PBEsol run on Si: silicon with 1 B and 1 H added, and 3 Si removed, structure 4336a6 finished: relative energy (starting structure = 0) = -0.32 eV